Simulation summary

[DFT-r2SCAN] delafossite CuInO2: theoretical band-gap energy = 0.68 eV
[r2SCAN+rVV10] rhombohedral TlFeCl6 (thallium iron chloride) (R-3, #148): crystallographic density D_x = 4.23 g/cm³, decomposition energy (negative if stable) = 54 meV per atom, cohesion energy = 2.89 eV per atom
[DFT-r2SCAN] orthorhombic Sc2AlGe2 (scandium aluminum germanide) (Immm, #71): cell volume per atom = 18.5 Å^3/atom
[r2SCAN+rVV10] monoclinic KAu2AsP2 (C2/c, #15): modulus of rigidity (G) = 16.2 GPa, modulus of elasticity = 43.8 GPa